Calculated properties

- monoclinic hafnium oxide (P2_1/c), vacancy-indium pair (V_O–In_Hf), charge +2, spin 1/2, on the O site with 3 Hf at a mean 2.08 Å, about C1 symmetry, nucleus: Hf with 7 O at 2.04 to 2.27 Å, 2.27 Å from the atom with the most spin: HSE06 hybrid DFT (remark: the isotropic part lacks core polarization) isotropic ¹⁷⁷Hf hyperfine coupling a -17.2 MHz, axial ¹⁷⁷Hf hyperfine coupling b (A∥ = a + 2b) -0.71 MHz